Computed values

We ran r²SCAN on LaHf2Hg3In6 (C2/m) and found that its average Hg-site bond length (12 nearest neighbors) is 3.199 Å.
When CoHgMg2Zn2 (C2/m) is calculated with r²SCAN, the average Hg-site bond length (12 nearest neighbors) is 2.819 Å.